{"formula": "4L WSe₂ (AbA/BcB/CbC/BcB)", "case": "stacking sequence read from the bottom up, capital letters denote anions", "xc": "rev-vdW-DF2", "remark": "not checked against measurements", "in-plane lattice constant held at the single-layer value [Å]": 3.299, "interlayer binding energy per interface [meV Å⁻²]": 22.87, "electrostatic potential difference (vacuum above minus vacuum below) [mV]": -53.4, "2D sheet polarization normal to the plane (positive toward the top) [pC/m]": -0.473}
{"formula": "parallel bilayer BN on the sliding pathway with initial state Ab Bc and final state Ab Ca", "case": "ε_biaxial = -4%, registry given bottom first, anions in caps", "xc": "rev-vdW-DF2", "remark": "not checked against measurements", "lattice const. (fixed to the 1L value at this strain) [Å]": 2.408, "change in the electrostatic potential offset (upper vacuum plateau minus lower) [mV]": -220.5, "switchable out-of-plane polarization P_2D (half the absolute change in dipole per area) [pC/m]": 0.976, "2D elastic stiffness constant C11 of the monolayer [N/m]": 371.9, "2D elastic stiffness constant C12 of the monolayer [N/m]": 122.1}
{"formula": "a 3-layer stack of WS2 in AbA BcB AbA stacking", "case": "sites lettered from the bottom, anions in capitals", "xc": "optB86b-vdW", "remark": "not checked against measurements", "in-plane lattice constant held at the single-layer value [Å]": 3.168, "interlayer binding energy per interface [meV Å⁻²]": 24.99, "electrostatic potential difference (vacuum above minus vacuum below) [mV]": 0.0, "2D sheet polarization normal to the plane (positive toward the top) [pC/m]": 0.000}
{"formula": "5-layer stack of MoS2 in AbA CaC BcB AbA BaB stacking", "case": "stacking sequence read from the bottom up, capital letters denote anions", "xc": "optB86b-vdW", "remark": "not checked against measurements", "in-plane lattice constant held at the single-layer value [Å]": 3.161, "interlayer binding energy per interface [meV Å⁻²]": 25.26, "electrostatic potential difference (vacuum above minus vacuum below) [mV]": 177.9, "2D sheet polarization normal to the plane (positive toward the top) [pC/m]": 1.575}